Formula	System	Functional	Remark	Result
bare W(110) surface	HfCl4 adsorbed, 1.13 nm² cell, gas at 10 Pa	transition-state theory on optB88-vdW//r2SCAN+rVV10	not checked against measurements	lg θ_eq for molecular adsorption at 250 °C, with no reactions considered 0.0
bare TiN(100)	(benzene)(1,3-cyclohexadiene)ruthenium adsorbed on a full inhibitor layer of bis(dimethylamino)dimethylsilane (bound by SiMe2(NMe2)2 → SiC4H12N* + C2H6N*; 1.1 per nm²), 1.78 nm² cell, gas at 10 Pa	transition-state theory on optB88-vdW//r2SCAN+rVV10	not checked against measurements; its electronic state is in doubt; with estimated vibrations	lg θ_eq for molecular adsorption at 250 °C, with no reactions considered -6.3
dried non-crystalline SiO2 featuring exposed, strained Si sites and free OH groups at an areal density of 1.4 nm⁻²	MoCl5 adsorbed on a full inhibitor layer of (dimethylamino)trimethylsilane (bound by SiMe3(NMe2) → SiC3H9* + C2H6N*; 0.7 per nm²), 1.45 nm² cell, gas at 10 Pa	transition-state theory on HSE06-D3(BJ)//r2SCAN+rVV10	not checked against measurements; one patch of a glass that a learned potential made; the slab has a lower form; with estimated vibrations	lg θ_eq for molecular adsorption at 400 °C, with no reactions considered -6.1
disordered RuO2 layer on Ru(0001), with 3.8 OH per nm² (a model of ruthenium's native oxide)	aniline adsorbed, 1.57 nm² cell, gas at 10 Pa	transition-state theory on optB88-vdW//r2SCAN+rVV10	not checked against measurements; its electronic state is in doubt; one patch of a glass that a learned potential made	lg θ_eq for molecular adsorption at 250 °C, with no reactions considered 0.0
amorphous Si3N4 surface with 4.3 NH2 nm⁻² and 4.3 NH nm⁻²	RuO4 adsorbed on a full inhibitor layer of 2,2,6,6-tetramethyl-3,5-heptanedione (enol) (bound by Hthd + NH2* → C11H19O2* + NH3; 1.7 per nm²), 1.16 nm² cell, gas at 10 Pa	transition-state theory on HSE06-D3(BJ)//r2SCAN+rVV10	not checked against measurements; its electronic state is in doubt; one patch of a glass that a learned potential made; the slab has a lower form; with estimated vibrations	lg θ_eq for molecular adsorption at 250 °C, with no reactions considered -8.6
bare Cu(111) surface	tetrakis(dimethylamido)hafnium adsorbed on a full inhibitor layer of CF3COOH (bound by CF3COOH → C2O2F3* + ½ H2; 6.1 per nm²), less one molecule per cell,, 1.48 nm² cell, gas at 10 Pa	transition-state theory on optB88-vdW//r2SCAN+rVV10	not checked against measurements; with estimated vibrations	lg θ_eq for molecular adsorption at 250 °C, with no reactions considered -6.1
amorphous HfO2 with 6.7 OH per nm²	tetrakis(tert-butoxo)hafnium adsorbed on a full inhibitor layer of (dimethylamino)trimethylsilane (bound by SiMe3(NMe2) + H* → SiC3H9* + C2H7N; 2.5 per nm²), less one molecule per cell,, 1.19 nm² cell, gas at 10 Pa	transition-state theory on ωB97M-V//r2SCAN+rVV10	not checked against measurements; crowded by its periodic images; one patch of a glass that a learned potential made; with estimated vibrations	lg θ_eq for molecular adsorption at 250 °C, with no reactions considered -4.1
amorphous TiO2 with 4.1 OH/nm²	tetrakis(dimethylamido)hafnium adsorbed on a full inhibitor layer of pyridine (bound by pyridine + H* → C5H6N*; 1.4 per nm²), less one molecule per cell,, 1.46 nm² cell, gas at 10 Pa	transition-state theory on HSE06-D3(BJ)//r2SCAN+rVV10	not checked against measurements; one patch of a glass that a learned potential made; with estimated vibrations	lg θ_eq for molecular adsorption at 250 °C, with no reactions considered 0.0
MoF6-reacted AlN(0001) (N-H* → N-MoF5*, HF byproduct) with an initial termination of NH2 on 3/4 and NH3 on 1/4 of the top Al sites	H2 adsorbed, 1.00 nm² cell, gas at 10 Pa	transition-state theory on HSE06-D3(BJ)//r2SCAN+rVV10	not checked against measurements; the polar slab has an unscreened field; the precursor's own reaction is doubtful; the reference surface relaxed to a lower form	lg θ_eq for molecular adsorption at 250 °C, with no reactions considered -7.7
bare Mo(110)	MoO2Cl2 adsorbed on a full inhibitor layer of butanal (bound by butanal → C4H7O* + ½ H2; 5.9 per nm²), 1.54 nm² cell, gas at 10 Pa	transition-state theory on optB88-vdW//r2SCAN+rVV10	not checked against measurements; it binds more strongly between the inhibitors; the adsorbed precursor is ionized, so this holds only at about one per cell; with estimated vibrations	lg θ_eq for molecular adsorption at 400 °C, with no reactions considered -7.6
clean amorphous Al2O3	methoxo(methyl)bis(methylcyclopentadienyl)hafnium adsorbed, 1.11 nm² cell, gas at 10 Pa	transition-state theory on ωB97M-V//r2SCAN+rVV10	not checked against measurements; one patch of a glass that a learned potential made; the adsorbed molecule has a nearly broken bond	lg θ_eq for molecular adsorption at 250 °C, with no reactions considered 0.0
bare Ru(0001) surface	bis(ethylcyclopentadienyl)ruthenium adsorbed on a full inhibitor layer of acetic acid (bound by AcOH → C2H3O2* + ½ H2; 7.6 per nm²), less one molecule per cell,, 1.57 nm² cell, gas at 10 Pa	transition-state theory on rev-vdW-DF2//r2SCAN+rVV10	not checked against measurements; with estimated vibrations	lg θ_eq for molecular adsorption at 250 °C, with no reactions considered -10.1
bare tetragonal W2N(001), of the β-Mo2N type	aniline adsorbed, 1.46 nm² cell, gas at 10 Pa	transition-state theory on r2SCAN+rVV10	not checked against measurements; the slab has a lower form	lg θ_eq for molecular adsorption at 250 °C, with no reactions considered 0.0
Co native oxide surface model: wurtzite CoO(0001), 5.7 OH/nm², all bridging	MoCl5 adsorbed on a full inhibitor layer of butanethiol (bound by BuSH + OH* → C4H9S* + H2O; 5.7 per nm²), 1.40 nm² cell, gas at 10 Pa	transition-state theory on rev-vdW-DF2//r2SCAN+rVV10	not checked against measurements; this method nearly closes the oxide's gap; with estimated vibrations	lg θ_eq for molecular adsorption at 400 °C, with no reactions considered -8.2
amorphous WO3 with 4.1 OH per nm² (a model of tungsten's native oxide), carrying the product of O-H* + MoO2Cl2 → O-MoO2Cl* + HCl	H2 adsorbed, 1.46 nm² cell, gas at 10 Pa	transition-state theory on optB88-vdW//r2SCAN+rVV10	not checked against measurements; one patch of a glass that a learned potential made; the precursor's own reaction is doubtful	lg θ_eq for molecular adsorption at 250 °C, with no reactions considered -7.0